{"compound": "intermetallic LiMgGa(211) surface", "space_group": "#129", "method": "DFT (r2SCAN)", "surface energy [J/m²]": 0.7}
{"compound": "Sr3Al2P4", "space_group": "C2/c", "system": "(101) surface", "method": "r2SCAN+rVV10", "surface energy [J/m²]": 0.7}
{"compound": "Na2Ta3S6 (sodium tantalum sulfide)", "space_group": "#155", "system": "(0001) facet", "method": "DFT (r2SCAN)", "surface energy [J/m²]": 0.5}
{"compound": "ZrTe2S(001) surface", "space_group": "#11", "method": "r2SCAN+D4", "surface energy [J/m²]": 0.1}
{"compound": "Rb2Ba2Mg7Ga4F24", "space_group": "Fd-3m", "system": "(100) surface", "method": "DFT (r2SCAN)", "surface energy [J/m²]": 0.5}
{"compound": "Li3MgNiO2F3(001) surface", "space_group": "#107", "method": "DFT (r2SCAN)", "surface energy [J/m²]": 0.5}
{"compound": "intermetallic SrCo2Al9(30-31) surface", "space_group": "#191", "system": "spin-unpolarized", "method": "DFT (r2SCAN)", "surface energy [J/m²]": 1.5}
{"compound": "ZB indium monophosphide(311) surface", "method": "DFT (r2SCAN)", "remark": "may be polar", "surface energy [J/m²]": 0.9, "experimental value": "InP (F-43m): surface energy = 0.86 J/m² (single crystal, (110) face, indentation bend fracture)"}